Simulation summary

formula  case  functional  remark  energy of the heaped or upright form less the flat-lying form [eV]
supported Rh_6 cluster on bare β-phase Si$_{3}$N$_{4}$(0001)  unreacted with the surface  DFT-PBEsol  the same calculation in r2SCAN+rVV10 missed its lab check; a larger cell may hold a lower, longer shape; rests on an intact structure that is metastable against reacting with the surface; the surface is metastable, as it has a lower form  0.90